Within DFT (r2SCAN), the (110) surface of Pd8ZnIn2 (space group C2/m) (3.9 Å film) is found to have a mean nearest-neighbour (NN) spacing of 2.648 Å, a distance between the top and bottom atomic planes of the slab of 3.094 Å and a minimum distance between any two atoms of 2.599 Å.

Within DFT (r2SCAN), the (100) surface of Ti2Ta5 (space group I4/mmm) (8.2 Å film) is found to have a mean nearest-neighbour (NN) spacing of 2.757 Å, a distance between the top and bottom atomic planes of the slab of 6.455 Å and a minimum distance between any two atoms of 2.720 Å.

Within DFT-PBEsol, the Ge1 Mn2 Si1 Y1 (100) surface (space group #107) (5.8 Å film) is found to have a mean nearest-neighbour (NN) spacing of 2.451 Å, a distance between the top and bottom atomic planes of the slab of 4.058 Å and a minimum distance between any two atoms of 2.269 Å.

the half-Heusler TiNiSb (110) surface (6.2 Å film) was studied in DFT (r2SCAN), where its mean nearest-neighbour (NN) spacing equals 2.502 Å, its distance between the top and bottom atomic planes of the slab equals 4.499 Å and its minimum distance between any two atoms equals 2.420 Å.

The (100) surface of stannite Cu2CdSiTe4 (space group I-42m) (12.2 Å film) was studied in DFT-PBEsol, where its mean nearest-neighbour (NN) spacing equals 2.529 Å, its distance between the top and bottom atomic planes of the slab equals 12.34 Å and its minimum distance between any two atoms equals 2.411 Å.

the N1 Sc2 Zn1 (001) surface (space group #63) (6.6 Å film) was studied in DFT (r2SCAN), where its mean nearest-neighbour (NN) spacing equals 2.292 Å, its distance between the top and bottom atomic planes of the slab equals 4.461 Å and its minimum distance between any two atoms equals 2.168 Å.

Within DFT (r2SCAN), the Ga1 Ge1 Pt2 Y1 (100) surface (space group #129) (4.1 Å film) is found to have a mean nearest-neighbour (NN) spacing of 2.539 Å, a distance between the top and bottom atomic planes of the slab of 3.006 Å and a minimum distance between any two atoms of 2.445 Å.

Within DFT (r2SCAN), the (11-20) surface of Pt2NiAg (space group R-3m) (4.1 Å film) is found to have a mean nearest-neighbour (NN) spacing of 2.578 Å, a distance between the top and bottom atomic planes of the slab of 2.954 Å and a minimum distance between any two atoms of 2.302 Å.

Within DFT (r2SCAN), the Cu2 Hf1 In1 (110) surface (space group #225) (6.7 Å film) is found to have a mean nearest-neighbour (NN) spacing of 2.718 Å, a distance between the top and bottom atomic planes of the slab of 4.830 Å and a minimum distance between any two atoms of 2.692 Å.

Within DFT-PBEsol, the Cl3 Np1 (0001) surface (space group #176) (8.4 Å film) is found to have a mean nearest-neighbour (NN) spacing of 2.709 Å, a distance between the top and bottom atomic planes of the slab of 9.684 Å and a minimum distance between any two atoms of 2.709 Å.

the La1 Li2 Na1 P2 (112̄0) surface (space group #164) (10.7 Å film) was studied in hybrid DFT (HSE06), where its mean nearest-neighbour (NN) spacing equals 2.620 Å, its distance between the top and bottom atomic planes of the slab equals 8.983 Å and its minimum distance between any two atoms equals 2.449 Å.

Within hybrid DFT (HSE06), the Ba1 F6 Sn1 (001) surface (space group #225) (13.6 Å film) is found to have a mean nearest-neighbour (NN) spacing of 2.044 Å, a distance between the top and bottom atomic planes of the slab of 13.01 Å and a minimum distance between any two atoms of 1.919 Å.

The (110) surface of BaAu2InSn (space group P4/nmm) (9.8 Å film) was studied in DFT (r2SCAN), where its mean nearest-neighbour (NN) spacing equals 2.894 Å, its distance between the top and bottom atomic planes of the slab equals 8.113 Å and its minimum distance between any two atoms equals 2.722 Å.

the Al1 C1 Cr1 Zr1 (112̄0) surface (space group #187) (6.1 Å film) was studied in DFT-PBEsol, where its mean nearest-neighbour (NN) spacing equals 2.154 Å, its distance between the top and bottom atomic planes of the slab equals 4.934 Å and its minimum distance between any two atoms equals 1.858 Å.

Within DFT (r2SCAN), the Ru5 Sc6 Sn1 (001) surface (space group #71) (6.8 Å film) is found to have a mean nearest-neighbour (NN) spacing of 2.735 Å, a distance between the top and bottom atomic planes of the slab of 4.824 Å and a minimum distance between any two atoms of 2.652 Å.

Within DFT (r2SCAN), the Heusler ScPd₂Al (110) surface (8.9 Å film) is found to have a mean nearest-neighbour (NN) spacing of 2.660 Å, a distance between the top and bottom atomic planes of the slab of 6.874 Å and a minimum distance between any two atoms of 2.609 Å.